First-principles data

- Ba₂AlGaSn₂H₂ (P3m1), (1,1) superlattice: HSE03 calculated bandgap energy 0.9 eV
- SrY₂Se₄ (P2/m): LDA (VWN) calculated bandgap energy 1.1 eV
- silver thiogallate (P-4m2): HSE06 calculated bandgap energy 1.8 eV; vs observed: AgGaS2 (chalcopyrite, I-42d): band gap 2.73 eV (300 K)
- SrCaAg2AsP (P-3m1), 2 + 2 superlattice: HSE06 calculated bandgap energy 0.6 eV
- AgCu₆In (P-6m2): HSE06 calculated bandgap energy 0.0 eV
- rock-salt scandium nitride (Fm-3m): HSE06 calculated bandgap energy 0.9 eV; vs observed: band gap 0.9 eV
- Ca₂Pd₂Ga (Fdd2): HSE06 calculated bandgap energy 0.0 eV
- Zr₈NiPtGa₂ (P422): HSE03 calculated bandgap energy 0.0 eV
- C15 TiCo2 (Fd-3m): LDA calculated bandgap energy 0.0 eV
- Ru₂P₂SeS (P-1), (4,4) superlattice: HSEsol calculated bandgap energy 1.1 eV
- VCoIrSi₃ (R3m), (1,1) superlattice: r2SCAN calculated bandgap energy 0.0 eV
- cadmium germanium nitride (I-42d): HSE06 calculated bandgap energy 2.1 eV
- Ag2ZnCdInGa (Pm), 2 + 2 superlattice: LDA calculated bandgap energy 0.0 eV
- WFePt₂ (P4/mmm): PBEsol+DMFT calculated bandgap energy 0.0 eV
- cadmium telluride (P6₃/mmc): r2SCAN calculated bandgap energy 0.0 eV; vs observed: CdTe (F-43m): band gap 1.5 eV (bulk)
- MgCdZn₂Se₄ (Pmm2): WC calculated bandgap energy 1.1 eV